Computed values

PBEsol ΔSCF on r2SCAN+rVV10 geometries run on Ir(111), with a quarter layer of O in fcc hollows (2×2), surface Ir atom (bonded to 9 Ir, and to O of the adsorbate; 1.2 Å below the adsorbate-free surface's top heavy atom) beside intact adsorbed tBuOH, coverage 0.98 per nm² (remark: its lab check passed, but had no case like this) finished: core-level Ir 4f7/2 binding energy (from the Fermi level, calibrated to one measured line) = 60.44 eV, core-level Ir 4f7/2 binding-energy shift (relative to the substrate's own line) = -0.36 eV